Computed values

With r2SCAN+rVV10, we obtain for C18H24Cl2N4O2 (P-1, No. 2) a mean net atomic charge of C from Bader analysis of 0.21 e, a mean net atomic charge of H from Bader analysis of 0.23 e, a mean net atomic charge of O from Bader analysis of -1.24 e, a mean net atomic charge of N from Bader analysis of -1.36 e and a mean net atomic charge of Cl from Bader analysis of -0.77 e.
Calculations on Ba4BiSbN (I4mm) with r2SCAN+rVV10 yield a mean net atomic charge of Ba from Bader analysis of 1.28 e, a mean net atomic charge of Bi from Bader analysis of -1.76 e, a mean net atomic charge of Sb from Bader analysis of -1.84 e and a mean net atomic charge of N from Bader analysis of -1.54 e.
Calculations on CuPd2S4 (Fd-3m, No. 227) with r2SCAN yield a mean net atomic charge of Cu from Bader analysis of 0.61 e, a mean net atomic charge of Pd from Bader analysis of 0.58 e and a mean net atomic charge of S from Bader analysis of -0.44 e.
Calculations on ThCd2Sn (P4/mmm) with r2SCAN yield a mean net atomic charge of Th from Bader analysis of 1.46 e, a mean net atomic charge of Cd from Bader analysis of -0.32 e and a mean net atomic charge of Sn from Bader analysis of -0.81 e.